DFT results

formula & symmetry & case & measured & method & remark & calculated band gap [eV] \\
\hline
ZnHfO3 & Pnma & - & - & B3LYP & - & 5.1 \\
Cs2NaAlBrF5 & I4mm & - & - & DFT-LDA & - & 4.2 \\
Ge₄HfTa & #12 & - & - & HSE & - & 0.0 \\
BiLaRb₂Se₄ & #10 & - & - & r²SCAN & - & 2.1 \\
La₄O₉Y₂ & #164 & - & - & HSE & - & 5.4 \\
Al₃Ge₂Mg₃Pt & #189 & - & - & GGA-PBEsol & - & 0.0 \\
InSn & #2 & - & InSn (phase not stated): band gap 0 eV (a metal, no gap) & HSE & - & 0.0 \\
MgPdRhZn & #216 & - & - & HSE & - & 0.0 \\
N₂S₂Ti₃Zr & #156 & - & - & HSE12s & - & 0.0 \\
T′-lanthanum cuprate & #139 & (110) plane strained biaxially by +1% & - & r²SCAN & - & 0.0 \\
Mg₂STe₃Zn₂ & #25 & +1% axial strain in the [100] direction & - & PBEsol+U & - & 1.2 \\
Ba₂GeZn & #225 & - & - & r²SCAN & - & 0.0 \\
AlCaMgZn₂ & #119 & (001) plane strained biaxially by +0.75% & - & HSE & - & 0.0 \\
Ge₃S₂Sn₂Te₃ & #8 & +1% axial strain in the [100] direction & - & DD-r2SCANH & doubtful: the k-points may have missed a band edge, or a crossing of bands & 0.8 \\
wurtzite-stannite copper zinc silicon selenide & - & - & band gap 2.2 eV (wurtz-stannite, indirect, E parallel to c, extrapolated to 0 K) & HSE & - & 1.7 \\
C₃NbTiW & #156 & - & - & PBEsol+DMFT & - & 0.0 \\